| Compound | Space group | Method | Remark | Result | measured |
|---|---|---|---|---|---|
| PdFeLiF6 | P312 | r2SCAN+U | - | volume 11.9 Å³ per atom | - |
| CoAs2O6 | P-31m | r²SCAN | - | formation energy -1.31 eV per atom | - |
| ordered MgSe0.5S0.5 | R-3m | HSE06, on the structure from HSEsol, of the electrons alone, at long wavelengths | - | refractive index in HSE06 2.330; birefringence in HSE06 0.009 | - |
| Cd3PrAs3 | P6_3/mmc | HSE | 4f levels left out | calculated least direct gap 0.80 eV | - |
| Cr5CsTe6Se2 | C2/m | GGA-PBE | - | density 5.89 g/cm³; energy above competing phases 4 meV/atom; cohesive energy 3.34 eV/atom | - |
| NbSe2Cl2 | P-1 | GGA-PBE | - | calculated least direct gap 1.08 eV | - |
| ordered SrHf0.5Ti0.5O3 | I4/m | GGA-PBE | - | volume 13.1 Å³ per atom | - |
| MnRe2Cr2 | I4/mmm | GGA-PBE | - | magnetic moment 0.00 μB per atom | - |
| NbOF3 | P-42_1m | r2SCAN+rVV10 | - | volume 13.2 Å³ per atom | - |
| Sc2Al | P-62c | r²SCAN | - | density 2.97 g/cm³; energy above competing phases 44 meV/atom; cohesive energy 4.21 eV/atom; states at Fermi level 0.60 per eV per atom | - |
| Mn2Cu5GeAs2 | I4/mmm | r2SCAN+rVV10 | - | formation energy -0.14 eV per atom | - |
| BaF2 | Cmc21 | r2SCAN+rVV10 | - | density 5.78 g/cm³; energy above competing phases 69 meV/atom; cohesive energy 5.49 eV/atom | BaF2 (Fm-3m): density = 4.9 g/cm³ (single crystal, Ce-activated), cohesive energy = 5.31 eV per atom (heats of formation) |
| Ca3Sn5 | P21/m | r²SCAN | - | volume 30.4 Å³ per atom | - |
| Li2KP | Pmmn | LAK | - | volume 21.3 Å³ per atom | - |
| Be3IrMn2 | P6_3/mmc | r²SCAN | - | largest atomic moment 3.60 μB; magnetisation 0.00 T; size of the spin polarisation at Fermi level 0.0 %; lead of parallel spins over the best other order -253.1 meV per magnetic atom | - |
| Cu4Y4K2Se9 | C2/m | r²SCAN | - | magnetic moment 0.00 μB per atom | - |